Simulation summary

r2SCAN+rVV10 gives CsSiCl3 (R3m) a bulk modulus of 13 GPa.
r2SCAN+rVV10 gives niobium dioxide bromide (Pnma) a bulk modulus of 47 GPa.
r2SCAN+U predicts that vanadium dioxyfluoride (Cmm2) has a bulk modulus of 28 GPa.
r2SCAN meta-GGA predicts that OsIr₃Al₄ (R3̄m) has a bulk modulus of 255 GPa.